First-principles data

Crystal  Symmetry  experiment  Method  Density [g/cm³]  Energy above competing phases [meV/atom]  Cohesive energy [eV/atom]
Cs3Sb  P63/mmc  Cs3Sb (cubic): density 4.4 g/cm³  r²SCAN+rVV10  4.01  29  1.83